VFeOsAl (space group F-43m); r2SCAN; magnetization M: 0.00 Bohr magnetons per atom
Al3C (space group R-3m); r2SCAN+rVV10; magnetization M: 0.00 Bohr magnetons per atom
BaZnAs2 (space group Pnma); r2SCAN+rVV10; magnetization M: 0.00 Bohr magnetons per atom
Ca2Ir2In (space group C2/c); r2SCAN; magnetization M: 0.00 Bohr magnetons per atom
wurtzite GaSb; r2SCAN+rVV10; magnetization M: 0.00 Bohr magnetons per atom
KBa(NH)(NH2) (space group P21/m); vdW-DF3-opt2; magnetization M: 0.00 Bohr magnetons per atom
Ta7PdTe (space group P4/nmm); rev-vdW-DF2; magnetization M: 0.00 Bohr magnetons per atom
Lu15MgTi7VO40 (space group P1); r2SCANh; magnetization M: 0.00 Bohr magnetons per atom
ZrPt7 (space group Fm-3m); r2SCAN; magnetization M: 0.00 Bohr magnetons per atom
Sr16Bi8Sc6InIrO48 (space group P-1); r2SCANh; magnetization M: 0.00 Bohr magnetons per atom
ZrRu6AlC2 (space group P4/mmm); r2SCAN; magnetization M: 0.00 Bohr magnetons per atom
HgAl7Cr7TaSb8O48 (space group C2); r2SCAN+U (remark: the magnetic order is undecided); magnetization M: 0.19 Bohr magnetons per atom